At the DFT-HSE06 level, Co4NiPt4Cu in Cm, No. 8 (P = 6 GPa) shows a density of states within about 0.2 eV of the Fermi energy of 0.339 states/eV per atom, a spin polarisation of the electronic states near the Fermi level of -22.02 % and a maximum local spin moment of 2.288 μ_B.